Computed values

1T-HfS2, Pd on the Hf site by hybrid DFT (HSE06) (remark: a lower state may be missing) => zero phonon line (hole capture at charge -1) 1.19 eV, relaxation energy (hole capture at charge -1) 0.65 eV, mean phonon energy (hole capture at charge -1) 26 meV, lower bound on the Huang Rhys factor (hole capture at charge -1) 24.8, classical barrier to nonradiative capture (hole capture at charge -1) 0.11 eV, emission peak if radiative (hole capture at charge -1) 0.54 eV
aqueous-phase oxidation of Si(OH)F-Si at its Si-Si bond (edge site, H-passivated Si10 cluster, (100) model) by H2O2 with NH3, 3 extra waters included explicitly, relative to the preassociated etchant at 1 M, multistep oxidation path by LC-ωPBE-D3(BJ)/SMD//B3LYP-D4 (remark: this method missed its lab check) => Gibbs energy of the reactant complex relative to the separated reactants (25 °C) 7.0 kJ/mol, Gibbs energy of the first transition state relative to the separated reactants (Si-O forms and H transfer, 25 °C) 39.0 kJ/mol, Gibbs energy of the intermediate relative to the separated reactants (adduct, 25 °C) 3.7 kJ/mol, Gibbs energy of the second transition state relative to the separated reactants (Si-O forms, Si-Si breaks, O-O breaks and H transfer, 25 °C) 38.9 kJ/mol, Gibbs energy of the product complex relative to the separated reactants (25 °C) -508.2 kJ/mol
substitutionally Al-doped w-CdS (P6₃mc), Al_Cd at 1.39% site fraction of the Cd sublattice, 2.8×10²⁰ cm⁻³, periodically repeated neutral impurity, at the pure host's r2SCAN+rVV10 lattice constants, SOC not included by TASK on r2SCAN geometries (remark: not checked against measurements) => number of free electrons per dopant 1
amorphous Ga-Zn-O with Ga:Zn = 1:5, Zn atom (bonded to 4 O; 3.38 Å from the defect) at interstitial H (charge +1; as a hydroxyl; nearest metals Zn at 2.4 Å, Zn at 2.5 Å, Zn at 2.6 Å, Zn at 2.8 Å and Zn at 2.8 Å) by DFT (r2SCAN) (remark: such values missed their lab check; a learned potential made the glass) => quadrupole coupling C_Q of ⁶⁷Zn 30.3 MHz, field-gradient asymmetry η 0.15
Rh(111) surface carrying 5.4 adsorbed fluorine atoms per nm², with no termination before adsorption, removal of one surface atom as Rh(g), 0.75 nm² surface cell by r2SCAN+rVV10 (remark: not checked against measurements; an upper bound; r2SCAN+rVV10's magnetism here may be an artefact) => removal energy (at the easiest site found, with any ligands taken from the surface) 6.33 eV
AlN (P63mc), Ti on Al's site at the threading edge (a-type) dislocation, Burgers vector 1/3⟨11-20⟩, line along [0001], glide plane (1-100), core structure: 4 ring, one defect per 10.0 Å of line by DFT (r2SCAN) => distance from Ti to its nearest atom (in the bulk, charge +1) 1.91 Å, Löwdin charge of Ti (in the bulk, charge +1) 1.33 e
amorphous In-Zn oxide (In:Zn = 1:5), O atom (bonded to 4 Zn; 3.56 Å from the defect) at an O vacancy (charge 0; the missing O was bonded to 2 In and 2 Zn; nearest metals In at 1.5 Å, Zn at 2.0 Å, In at 2.5 Å, Zn at 2.5 Å and Zn at 3.3 Å) by HSE06 on r2SCAN geometries (remark: such values missed their lab check; a learned potential made the glass; includes a lasting rearrangement of the glass) => quadrupole coupling C_Q of ¹⁷O 3.33 MHz
the reaction BHOC(CH3)(CHC(CH3)(O))* → BOC(CH3)(CHC(CH3)(O))* + H* on Pt(111) by harmonic transition-state theory on r2SCAN+rVV10//rev-vdW-DF2 (remark: the same calculation in rev-vdW-DF2 missed its lab check on barriers; the saddle has no imaginary mode on a rigid slab) => log10 of the forward rate constant in s⁻¹ (200 °C) 12.6, log10 of the forward rate constant in s⁻¹ (300 °C) 12.6, log10 of the forward rate constant in s⁻¹ (400 °C) 12.6, log10 of the backward rate constant in s⁻¹ (300 °C, per site at unit coverages) 4.9
OH-terminated SiO2(101) (α-cristobalite, single silanols, 4.9 OH nm⁻²), etch step (*O)SiF(CH3)2 + HCl(g) → *OH + SiClF(CH3)2(g) (HCl breaking the last Si-O back bond), 1.63 nm² surface cell by transition-state theory on r2SCAN+rVV10 (remark: this method missed its lab check on barriers) => log10 of the rate of crossing the barrier in s⁻¹ (from the gas at 1 Torr, per free site, 25 °C) -12.8, log10 of the rate of crossing the barrier in s⁻¹ (from the gas at 1 Torr, per free site, 250 °C) -6.2, log10 of the rate of crossing the barrier in s⁻¹ (from the gas at 1 Torr, per free site, 600 °C) -2.6, log10 of the rate constant of crossing the barrier in s⁻¹ (from the adsorbed state, 25 °C) -9.3, log10 of the rate constant of crossing the barrier in s⁻¹ (from the adsorbed state, 250 °C) -0.1, log10 of the rate constant of crossing the barrier in s⁻¹ (from the adsorbed state, 600 °C) 4.7
the transition state of the gas-phase protolysis YCp3 + HI → YCp2I + CpH, singlet path by ωB97X-D3(BJ) => Y-C distance (breaking bond) 2.70 Å, Y-C Mayer bond order (breaking bond) 1.19, H-I distance (breaking bond) 1.74 Å, H-I Mayer bond order (breaking bond) 0.67, Y-I distance (forming bond) 3.17 Å, Y-I Mayer bond order (forming bond) 0.41
polar orthorhombic (Pca21) Hf0.5Zr0.5O2 with Ba on 3.12% of the cation sites and compensating vacancies on 1.56% of the O sites, clamped to the polar phase's (001) plane at -2% biaxial strain, in its own lowest orientation, one quasi-random Zr16Hf15BaO63 cell by DFT (r2SCAN) (remark: not checked against measurements) => energy relative to the polar Pca21 film -21.7 meV per formula unit
reaction 3 Cu(P(CH3)3)Cp(g) + 3/2 [Al(CH3)2Cl]2(g) → Cu3Al(s) + Al(CH3)2Cp(g) + AlCl3(g) + 2 CpH(g) + 3 P(CH3)3(g) + 2 C2H4(g) + H2(g) by r2SCAN+rVV10//rev-vdW-DF2 (remark: this method missed its lab check, putting depositions too far uphill) => electronic reaction energy 2.96 eV, reaction free energy with each gas at 1 bar (200 °C) -0.78 eV, reaction free energy with each gas at 1 bar (300 °C) -1.47 eV, reaction free energy with each gas at 1 bar (400 °C) -2.13 eV
pristine (111) facet of Ag, ordered monolayer of the amine C18H39N (R-NH2 → RNH2*, R = octadecyl) by BEEF-vdW on rev-vdW-DF2 geometries (remark: this kind of calculation missed its lab check; at one density or more, not every molecule is bonded to the surface) => packing density with the lowest energy per molecule (out of 3.97, 4.63 and 5.56) 5.56 molecules/nm²
amorphous SiOCN with 11% H (modelled as Si40O40N18C10H14), reaction Si-O + HBr → Si-Br + H-O of one molecule with one Si-O bond, at one 1.61 Å bond picked as typical, with the attacked Si bonded to 2 O, 1 N and 1 C, and the leaving O to 2 Si at an angle of 152° to the bond by PBE0-D3(BJ) on r2SCAN+rVV10 geometries (remark: the same calculation in r2SCAN+rVV10 missed its lab check on reaction energies; the glass is a bond-switching model; the attacked bond doesn't fully break) => reaction energy (from the free gas and the empty glass, negative if favourable) 1.38 eV
reaction Rh(CH2CHCH2)(CO)2* → Rh(CH2CHCH2)(CO)* + CO* on Si-terminated MnP-type RhSi(011) (axes b < a < c) precovered with 20.2 Rh per nm², surface cell area 1.58 nm² by optB88-vdW//rev-vdW-DF2 (remark: the same calculation in rev-vdW-DF2 missed its lab check on clean surfaces' barriers; the surface itself rearranges; the clean surface's value is doubtful; it binds differently on the clean surface) => energy of the transition state less that on the clean surface, both relative to the gas -2.04 eV
gaseous NiFCl, name: chlorofluoronickel by binary-encounter-Bethe (BEB) theory on Hartree-Fock orbitals with an ωB97M-V threshold (remark: not checked against measurements) => total electron-impact ionization cross section at 12 eV 0.00395 Å², total electron-impact ionization cross section at 15 eV 0.484 Å²
single N atom adsorbed on W(211) by transition-state theory on r2SCAN+rVV10 with PBEsol's prefactor (remark: this method missed its lab check on barriers; the program warned about an electronic state; the slab's magnetism may be an artefact) => rate per path of hopping in the easiest direction (25 °C) 0.021 s⁻¹, rate per path of hopping in the easiest direction (100 °C) 19 s⁻¹, rate per path of hopping in the easiest direction (250 °C) 43000 s⁻¹, rate per path of hopping in the easiest direction (400 °C) 3.2e+06 s⁻¹
a-In–Ga–Zn–O with cation ratio In:Ga:Zn = 5:1:6, O atom (bonded to 3 In and 1 Zn; 2.91 Å from the defect) at an O vacancy with one H 3.3 Å away (charge -1; as H on metal; the missing O was bonded to 2 In and 2 Zn; the metals nearest to the vacant site are In at 1.6 Å, Zn at 1.8 Å, Zn at 2.0 Å, Zn at 2.3 Å and Zn at 3.6 Å) by HSE06 on r2SCAN geometries (remark: such values missed their lab check; a learned potential made the glass; it may ionize in a larger cell; metals trap two of the electrons, and in HSE06 such forms are almost never as stable as charge +1) => quadrupole coupling C_Q of ¹⁷O -1.45 MHz
TiO2 (amorphous), reaction Ti-O + CH3OH → Ti-OCH3 + H-O of one molecule with one Ti-O bond, for one representative 1.96 Å Ti–O bond, attacked Ti coordinated by 6 O, leaving O by 3 Ti, at 99° and 102° to the breaking bond by rev-vdW-DF2 on r2SCAN+rVV10 geometries (remark: the same calculation in r2SCAN+rVV10 missed its lab check on reaction energies; a learned potential made the glass; other bonds change too; the search is unsure in glasses with a metal; the attacked bond doesn't fully break) => reaction energy (from the free gas and the empty glass, negative if favourable) 2.59 eV
amorphous In-Ga-Zn oxide (In:Ga:Zn = 1:1:4), Ga atom (with a share of the trapped electrons; neighbours O at 1.91, 1.93 and 1.95 Å; nearest metal Zn at 2.52 Å; 2.56 Å from the defect) at interstitial H (charge -1; as a hydroxyl; nearest metals Zn at 2.4 Å, Ga at 2.6 Å, Zn at 2.6 Å, Ga at 2.7 Å and Zn at 2.8 Å) by LAK on r2SCAN geometries (remark: such values missed their lab check; a learned potential made the glass; the structure isn't a minimum in HSE06; it may ionize in a larger cell; metals trap two of the electrons, and in HSE06 such forms are almost never as stable as charge +1; includes a lasting rearrangement of the glass) => quadrupole coupling C_Q of ⁷¹Ga -28.0 MHz, field-gradient asymmetry η 0.44
amorphous In-Ga-Zn oxide (In:Ga:Zn = 1:3:6), Ga atom (bonded to 4 O; 2.67 Å from the defect) at interstitial H (charge -1; as H on metal; nearest metals Zn at 1.6 Å, In at 2.2 Å, Zn at 2.6 Å, Ga at 2.7 Å and Ga at 3.1 Å) by DFT (r2SCAN) (remark: not checked against measurements; a learned potential made the glass; usually not the lowest form at this charge; includes a lasting rearrangement of the glass; without the cell's charged background, about 0.2 eV higher per unit of positive charge; with the core hole its sign may differ) => initial-state Ga 1s binding-energy shift (relative to its element's mean in the defect-free film) -0.03 eV, initial-state Ga 1s binding-energy shift (relative to the same atom without the defect) 0.06 eV
gaseous ScCp, name: (cyclopentadienyl)scandium by G0W0@ωB97X-D3(BJ)//ωB97X-D3(BJ) (remark: not checked against measurements) => binding energy of occupied level 7 (counted from the highest, with levels of like energy grouped) 17.6 eV, binding energy of occupied level 8 (counted from the highest, with levels of like energy grouped) 18.0 eV, binding energy of occupied level 9 (counted from the highest, with levels of like energy grouped) 22.5 eV, binding energy of occupied level 10 (counted from the highest, with levels of like energy grouped) 26.9 eV, binding energy of occupied level 11 (counted from the highest, with levels of like energy grouped) 36.6 eV, binding energy of occupied level 12 (counted from the highest, with levels of like energy grouped) 38.0 eV
Zr diffusion along the coincidence interface of Ru(0001) with Ti-terminated TiN(111), periodic interface cell with 16:13 surface cells, 13.9° between the lattices, TiN strain 0.3% × 0.3% by DFT (r2SCAN) (remark: this method missed its lab check; an idealized interface) => migration barrier of the pair of substitutional Zr and a vacancy on Ru sites (along [2-1-10]) 2.64 eV, migration barrier of the pair of substitutional Zr and a vacancy on Ru sites (along [01-10]) 2.64 eV
C (Fd-3m), S on a lattice site paired with an interstitial H atom, charge 0, Cs symmetry, local vibrational mode: the 3rd highest of 3, a bend or wag of H across its bond to S by PBEsol at r2SCAN's lattice => harmonic wavenumber 1771 cm-1
Cu (Fm-3m), Ni_Cu + N_i defect complex, separated by 1.80 Å, 4 host atoms adjacent to both, 5 Cu around N, 108-site supercell by DFT (r2SCAN) (remark: not checked against measurements) => binding energy (positive if they attract) 0.365 eV
Al_5 cluster on TiN(111) with F at 100% of the next-layer N sites, most stable horizontal arrangement by r2SCAN+rVV10 (remark: a lower flat form between the capping groups may have been missed; an idealized termination) => shortest Al-Al distance within the cluster 2.48 Å, shortest distance to a surface F atom 3.08 Å, net Hirshfeld spin moment on the cluster 0.8 μB, adhesion energy against the free cluster frozen in this shape (positive if bound) 0.59 eV
Zn on Al's site near the interface of amorphous Al2O3 on amorphous InGaZn4O7, 5.1 Å into the amorphous Al2O3 from interface 2, at a site bonded to 5 O, Fermi level at the VBM of amorphous InGaZn4O7, against hcp Zn and fcc Al by HISS (remark: one site in one model; a hybrid's energy for a metal is a doubtful reference; not checked against measurements) => formation energy (charge 0) 6.28 eV, formation energy (charge -1) 7.66 eV
4H-SiC, Si-on-C antisite paired with an interstitial F atom, C_h site, net magnetic moment 0 μB at q = +1 and 1 μB at q = 0, not the lowest-energy form but a metastable one at q = +1 by hybrid DFT (HSE06) (remark: one charge is never the lowest (negative U); the carrier changes its orbital on the way; one vibration describes it poorly; such barriers missed their lab check, and real ones can be far lower) => classical capture barrier from the configuration-coordinate curves (hole capture at charge 0) 0.19 eV
freestanding (0001)-oriented film of wurtzite ZnO (P63mc, 7 cation layers thick), adsorption of OH⁻ at the positive polar face and H⁺ at the opposite face, each at an areal density of 2 per 36 Å², 2×2 cell by r2SCAN+rVV10 (remark: not checked against measurements) => change from the bulk in the spacing between cation layers 1 and 2 (counted from the polarization's positive face) 0.9 %, change from the bulk in the spacing between cation layers 2 and 3 (counted from the polarization's positive face) 0.1 %, change from the bulk in the spacing between cation layers 3 and 4 (counted from the polarization's positive face) 0.3 %, change from the bulk in the spacing between cation layers 4 and 5 (counted from the polarization's positive face) 0.3 %, change from the bulk in the spacing between cation layers 5 and 6 (counted from the polarization's positive face) 0.3 %, change from the bulk in the spacing between cation layers 6 and 7 (counted from the polarization's positive face) 0.6 %
otherwise clean Si(001)-2×1, with its top layer of Ge, reaction SiH2Cl* → SiHCl* + H* (decomposition of an adsorbed fragment; the group's H moves to a surface Ge atom that is two bonds from its site) at the two atoms of one dimer (Ge-SiH2Cl and Ge-Cl), 2.36 nm² cell by RPBE//r2SCAN+rVV10 (remark: not checked against measurements; the reference surface relaxed to a lower form) => reaction energy 1.17 eV, reaction energy (to the product, at the best site found) -0.14 eV
a-Ga2O3, H atom (neighbours Ga at 1.66 Å (which has 3 O), Ga at 1.75 Å (3 O); nearest O at 2.68 and 2.69 Å; H at 2.26 Å) at an O vacancy holding two H (charge 0; as two H on metals; the missing O was bonded to 3 Ga; nearest metals Ga at 1.8 Å, Ga at 1.9 Å, Ga at 2.0 Å, Ga at 2.8 Å and Ga at 3.2 Å) by LAK on r2SCAN geometries (remark: such values missed their lab check, which had only other elements; a learned potential made the glass) => quadrupole coupling C_Q of ²H 0.081 MHz, field-gradient asymmetry η 0.20
α-Al2O3 (R-3c), interstitial Mo atom, total magnetization (μB): 2 for q = +4, 3 for q = +3 by hybrid DFT (HSE06) (remark: the same atoms are lower as another defect; an unsure charge correction) => mass-weighted displacement ΔQ between the charge states (+4/+3) 0.98 amu^½ Å, largest displacement of an atom between the charge states (+4/+3) 0.09 Å